Simulation summary

Task: estimate the r2SCAN fit to orders result for AgCrGeS4 (P2/m) (transition: Néel).
Answer: Néel temperature in the mean-field approximation from a fit to the energies of magnetic configurations 146 K, θCW (fit to energies of magnetic configurations) -129 K, magnon bandwidth from energy mapping 27 meV and magnon speed from a fit to the energies of magnetic configurations 21.7 km/s

Q: What does PBEsol give for RhCdSb (F-43m)?
A: The electron-phonon-coupling-weighted log-average phonon energy is 8.5 meV, the clean-limit London penetration depth is 39 nm, the superconducting coherence length in the clean limit is 245 nm, the Fermi-surface variation of the superconducting energy gap Δ is 57 % and the λ⟨ω²⟩ is 92 meV².

Q: What does r2SCAN+rVV10 give for TlBaBiCl6 (P3, #143)?
A: The crystallographic density Dx is 5.01 g/cm3 and the cohesion energy is 3.51 eV atom⁻¹.

Task: estimate the PBEsol result for CaHf3S6 (C2/m).
Answer: crystallographic density Dx 5.86 g/cm3 and density of states at the Fermi level 0.32 per eV per atom